First-principles data

Q: What does DFT (r2SCAN) give for a defect pair of carbon incorporated on the oxygen sublattice and a missing oxygen atom in β-Ga2O3 (O sites with 4 Ga ligands, mean bond length 2.01 Å, and 3 Ga ligands, mean bond length 1.87 Å, net spin moment 1 μB when the charge is -1 and 0 μB when it is -2, metastable geometry at charge -1) (remark: one charge is never the lowest (negative U); such values missed their lab check)?
A: The reorganization energy in charge state -1, from the optimized geometry of charge state -2 is 0.96 eV, the mean number of phonons emitted (Huang–Rhys factor) on relaxing in charge state -1 from the charge -2 geometry is 25, the effective vibrational energy ħΩ of the charge -1 state along the -1/-2 configuration coordinate is 32 meV, the reorganization energy in charge state -2, from the optimized geometry of charge state -1 is 1.08 eV, the mean number of phonons emitted (Huang–Rhys factor) on relaxing in charge state -2 from the charge -1 geometry is 25 and the effective vibrational energy ħΩ of the charge -2 state along the -1/-2 configuration coordinate is 37 meV.

Q: What does rev-vdW-DF2 give for CH2C(C)OH* → CHC(C)OH* + H* on Ir(100) (remark: not checked against measurements)?
A: The reaction energy with each species adsorbed separately is -0.28 eV.

Q: What does DFT-PBEsol give for perovskite CaTiO3 with 1 Ga for Ti and 1 Ta for Ti in 8 formula units (lowest arrangement found, stress-free, space group P1, pseudocubic axes a ≤ b ≤ c) (remark: not checked against measurements; includes local shifts around the defects)?
A: The mean polar off-centring of titanium along the a axis is 0.015 Å, the avg. Ti polar shift ∥ b is 0.016 Å and the mean polar displacement Δ_Ti along c is 0.025 Å.

Q: What does hybrid DFT (HSE06) give for a defect pair of barium incorporated on the hafnium sublattice and interstitial hydrogen in monoclinic HfO2 (total magnetic moment 0 μB for q = +1 and 1 μB for q = 0) (remark: one charge is never the lowest (negative U); from an extrapolated curve; such values missed their lab check)?
A: The reorganization energy in charge state +1, from the optimized geometry of charge state 0 is 2.51 eV and the mean number of phonons emitted (Huang–Rhys factor) on relaxing in charge state +1 from the charge 0 geometry is 53.